DFT results

Within DFT (PBEsol), a neutral missing cobalt atom in Co₃Si (Pm-3m, #221) (32-atom cell) is found to have a DOS within ~0.4 eV of EF of 1.419 states/eV per atom, a degree of spin polarisation around EF of -36.72 %, a net spin magnetization integrated over the cell of 15.41 μ_B and a largest local spin magnetic moment μ_spin of 1.080 μ_B.
Within r2SCAN meta-GGA, LaScPd₆ (P4/mmm, #123) is found to have a DOS within ~0.4 eV of EF of 0.408 states/eV per atom.
Within r2SCAN+rVV10, a neutral missing yttrium atom in Y₃NiGa₃Si₂ (P31m, #157) (27-atom cell) is found to have a DOS within ~0.4 eV of EF of 0.377 states/eV per atom.
Al substituting for Ge (site 2 of 7) in Sn3Ge7Si6 (Cm) (1 in 14) was studied in r2SCAN meta-GGA, where its DOS within ~0.4 eV of EF equals 0.097 states/eV per atom.
A neutral missing cobalt atom in Mn₂CoPtNi₂Al₂ (P-4m2, #115) (32-atom cell) was studied in DFT (PBEsol), where its DOS within ~0.4 eV of EF equals 0.512 states/eV per atom, its degree of spin polarisation around EF equals 8.77 %, its net spin magnetization integrated over the cell equals 32.19 μ_B and its largest local spin magnetic moment μ_spin equals 3.302 μ_B.
Within OFR2, RhCoZnAl (F-43m) is found to have a DOS within ~0.4 eV of EF of 0.553 states/eV per atom.
Within HSE06 hybrid DFT, substitutional silver on the gold site (3-fold site) in Sr₃Au₄Al₂ (C2/m, #12) (1 in 12) is found to have a DOS within ~0.4 eV of EF of 0.449 states/eV per atom.
Within rVV10, S substituting for Se (site 3 of 7) in TiMo3Se7Te (P1) (1 in 14) is found to have a DOS within ~0.4 eV of EF of 0.415 states/eV per atom.
Within HSE06 hybrid DFT, Zr₃MoSi₂ (Pmc2₁, #26) is found to have a DOS within ~0.4 eV of EF of 0.500 states/eV per atom.
Substitutional antimony on the germanium site in Mg₄Ir₂GeSi (P-6m2, #187) (1 in 4) was studied in rev-vdW-DF2, where its DOS within ~0.4 eV of EF equals 0.213 states/eV per atom.
Within optPBE-vdW, tin ditelluride (Pa-3, #205) (remark: doubtful: the average over energy may be far from the value at the Fermi level itself, and can even change the other way) is found to have a DOS within ~0.4 eV of EF of 0.461 states/eV per atom.
Neutral antisite phosphorus on the nickel sublattice in HfNi₄P₂ (P4₂/mnm, #136) (28-atom cell) was studied in HSE06 hybrid DFT, where its DOS within ~0.4 eV of EF equals 0.356 states/eV per atom.
A neutral missing germanium atom (site 11 of 11) in SnGe₁₁ (Pm, #6) (24-atom cell) was studied in HSE06 hybrid DFT, where its DOS within ~0.4 eV of EF equals 0.123 states/eV per atom.
Cu3Au3Ag2In6Sn2 (Fmm2) was studied in optB88-vdW, where its DOS within ~0.4 eV of EF equals 0.316 states/eV per atom.
Within HSE06+D3(BJ), Ta₂W₂S₇Te (P1, #1) is found to have a DOS within ~0.4 eV of EF of 0.331 states/eV per atom.
A neutral Sb vacancy (7-fold site) in CaCu6Sb4 (P3) (33-atom cell) was studied in r2SCAN meta-GGA, where its DOS within ~0.4 eV of EF equals 0.312 states/eV per atom.
A neutral missing molybdenum atom (site 3 of 3) in ZrMo₃S₇Te (P3m1, #156) (36-atom cell) was studied in r2SCAN+rVV10, where its DOS within ~0.4 eV of EF equals 0.307 states/eV per atom.
Within r2SCAN+SOC, Mg₁₀NiRh₇Bi₂ (Imm2, #44) (middle pair) is found to have a DOS within ~0.4 eV of EF of 0.455 states/eV per atom.
A neutral missing silicon atom in Cu₂HgSiSe₂Te₂ (Fmm2, #42) (32-atom cell) was studied in DFT (PBEsol), where its DOS within ~0.4 eV of EF equals 0.445 states/eV per atom.
Within HSE06 hybrid DFT, a neutral missing niobium atom (site 1 of 3) in TaNb₇ (I4/mmm, #139) (32-atom cell) is found to have a DOS within ~0.4 eV of EF of 1.150 states/eV per atom.
Ti₂ZnAl₂Ga (P2/m, #10) was studied in r2SCAN+D3(BJ)-ATM, where its DOS within ~0.4 eV of EF equals 0.436 states/eV per atom.
Within r2SCAN meta-GGA, Hf2Pt9Zn (P4/mmm) is found to have a DOS within ~0.4 eV of EF of 0.500 states/eV per atom.
Within DFT-LDA, Cr₄GeSe₈ (F-43m, #216) is found to have a DOS within ~0.4 eV of EF of 0.342 states/eV per atom, a degree of spin polarisation around EF of 67.92 % and a largest local spin magnetic moment μ_spin of 3.199 μ_B.
Ta₂NbWIr (Fmm2, #42) was studied in r2SCAN+rVV10+SOC, where its DOS within ~0.4 eV of EF equals 0.577 states/eV per atom.
Ti₆TaCo₅ (Immm, #71) was studied in r2SCAN meta-GGA, where its DOS within ~0.4 eV of EF equals 0.672 states/eV per atom, its degree of spin polarisation around EF equals 30.31 % and its largest local spin magnetic moment μ_spin equals 1.215 μ_B.
Ba₃Sr₂CaPd₃Ag₃ (C2, #5) was studied in vdW-DF, where its DOS within ~0.4 eV of EF equals 0.498 states/eV per atom and its E_mix (ref. BaSrPdAg and BaCaPdAg, both Amm2) equals 0.974 meV per atom.
A neutral missing iridium atom (site 3 of 3) in Ti₄Ir₃ (P-1, #2) (28-atom cell) was studied in HSE06 hybrid DFT, where its DOS within ~0.4 eV of EF equals 0.508 states/eV per atom.
Substitutional molybdenum on the tungsten site in Hf₂Ta₂WC₅ (R-3m, #166) (1 in 4) was studied in r2SCAN-L, where its DOS within ~0.4 eV of EF equals 0.290 states/eV per atom.
Within DFT (PBEsol), a neutral missing indium atom (4-fold site) in LaPdAg₂In₄ (R-3m, #166) (32-atom cell) is found to have a DOS within ~0.4 eV of EF of 0.445 states/eV per atom.
Within r2SCAN+rVV10, substitutional gold on the nickel site in L12 Ni₃Fe (Pm-3m, #221) (1 in 24) is found to have a DOS within ~0.4 eV of EF of 0.629 states/eV per atom, a degree of spin polarisation around EF of -57.93 %, a net spin magnetization integrated over the cell of 41.56 μ_B and a largest local spin magnetic moment μ_spin of 3.222 μ_B.
A neutral Sn-on-Ge antisite (site 5 of 6) in SnGe3 (P3m1) (32-atom cell) was studied in r2SCAN meta-GGA, where its DOS within ~0.4 eV of EF equals 0.155 states/eV per atom.
Within rVV10, FeIr₄Al₃ (P4/mmm, #123) is found to have a DOS within ~0.4 eV of EF of 0.654 states/eV per atom, a degree of spin polarisation around EF of -62.66 % and a largest local spin magnetic moment μ_spin of 3.100 μ_B.